Calculated properties

Sn2GeTe3 [P-3m1], +2.4% uniaxial strain along [1-100], other dimensions held / PET-OMat-S (machine-learned potential) / elastic strain energy: 3.553 meV atom⁻¹ / applied uniaxial stress (σ > 0 for tension): 1.519 GPa
wurtzite GaP / DFT (r2SCAN) / ΔH_f: -0.52 eV per atom [measured: GaP (sphalerite, F-43m): formation enthalpy = -24.8 kcal/mol (298 K, from cell with red phosphorus, emf)]
HfTi2SnS8 [C2/m, monoclinic] / PET-OMAD-S (machine-learned potential) / B_0: 44 GPa
Pb2BiTaO6 [Amm2, orthorhombic], +1% equibiaxial strain in (001) / DFT-PBEsol / calculated smallest valence-to-conduction band gap at the same k-point: 1.787 eV
MoReS2Se2 [P3m1, trigonal] / PBE+D3(BJ) / unit cell dimension a: 3.184 Å / lattice parameter c: 12.39 Å / ρ: 7.698 g/cm^3 / average nearest-neighbor distance ⟨d_NN⟩: 2.438 Å
AlGaSe3 [R32, rhombohedral] / DFT (LDA) / lowest zone-center optical phonon frequency (negative if imaginary): 74.17 cm^-1
GeSiO4 [Cmmm, orthorhombic], at 8 GPa / DFT-PBE / unit cell dimension a: 6.050 Å / lattice parameter b: 6.117 Å / lattice parameter c: 2.785 Å / ρ: 5.307 g/cm^3 / average nearest-neighbor distance ⟨d_NN⟩: 1.805 Å / minimum first-shell coordination distance d_min of Si: 1.791 Å
NaLiCo2O4 [Pmm2, orthorhombic], -2.4% strain along the [001] axis, no transverse cell relaxation / DFT-PBEsol / calculated band gap: 0.00 eV
Sr2NbTiO6 [P4/mmm, tetragonal] / DFT-PBE / average volume per atom: 12.8 Å³ per atom
BiSb3S6 [R3m, rhombohedral] / DFT (LDA) / Hill shear modulus: 31.44 GPa / Hill Young's modulus E_H: 77.59 GPa / C11: 112.8 GPa / C12: 32.62 GPa / C13: 29.30 GPa / C33: 55.55 GPa
Bi2FeAlO6 [R3, rhombohedral] / DFT-PBEsol (remark: doubtful) / harmonic mean of the directional hole effective masses: 4.553 m₀
InGa2P3 [P3m1, trigonal] / GFN1-xTB (tight binding) / average volume per atom: 23.5 Å³ per atom